{"compound": "amorphous Si₃N₄ surface terminated with 4.3 NH₂ and 4.3 NH per nm²", "system": "etch step (*N)3Si(NH2) + H2O(g) → (*N)3Si(OH) + NH3(g) (H2O replacing NH2), initial d(Si-N) = 1.72, 1.75, 1.77, 1.77 Å at the reacting Si, 1.72 Å bond broken, cell area 1.16 nm²", "method": "RPBE//r2SCAN+rVV10", "remark": "not checked against measurements; its edge-sharing tetrahedra may be unusually reactive; one patch of a glass that a learned potential made; one site of one small amorphous model; the surface is metastable, as it has a lower form", "energy of reaction for infinitely separated reactants and products [eV]": -0.60, "reaction energy before product desorption (relative to isolated reactants) [eV]": -0.59, "energy required to desorb the volatile reaction product [eV]": -0.01}
{"compound": "indium gallium oxide (amorphous, 2 In per 1 Ga)", "system": "In atom (neighbours O at 2.06, 2.08, 2.15, 2.20, 2.25 and 2.57 Å; nearest metal In at 3.13 Å), defect-free, melt-quenched sample 1", "method": "LAK ΔSCF on r2SCAN geometries", "remark": "not checked against measurements; a learned potential made the glass", "In 3d XPS binding energy shift vs. the mean over In atoms in the defect-free film [eV]": -0.07}
{"compound": "interstitial C at the coincidence interface of tetragonal MoSi2(110) with Ta-terminated WC-type TaN(0001)", "system": "one solute atom per 0.71 nm², matched at 4:9 surface cells, rotated by 0.1°, TaN strained by 2.8% and 2.5%", "method": "DFT (PBEsol)", "remark": "the same calculation in r2SCAN missed its lab check; an idealized interface, with no sites tried inside the TaN; a lower, rearranged form isn't counted; the conductor would break within itself first", "Rice-Wang ΔW_sep per solute, solute retained on the cleaved MoSi₂ surface (< 0 embrittling) [eV]": 0.13}
{"compound": "amorphous MoO₃, OH coverage 4.1 nm⁻² (native MoOx model)", "system": "reaction O-H* + Ru(tmm)(CO)3 → O-Ru(CO)3(tmm·H)* (Ru(tmm)(CO)3 = tricarbonyl(trimethylenemethane)ruthenium) at a full inhibitor layer of 3-hexyne (bound by hexyne + H* → C6H11*; 2.7 per nm²), less one molecule per cell,, supercell area 1.46 nm², p_gas = 10 Pa", "method": "transition-state theory on HSE06-D3(BJ)//r2SCAN+rVV10", "remark": "not checked against measurements; a surface atom is drawn up, over an unknown barrier; an unconfirmed saddle; one patch of a glass that a learned potential made; with estimated vibrations", "activation energy for reaction out of the adsorbed state from the Arrhenius equation at 250 °C [eV]": 1.68, "log10 of the rate constant from the adsorbed state in s⁻¹ at 250 °C": -3.5, "log10 of the reverse rate constant in s⁻¹ at 250 °C": 0.4, "log₁₀ of the forward reaction rate per surface site (s⁻¹) at 250 °C, back reaction ignored": -10.1}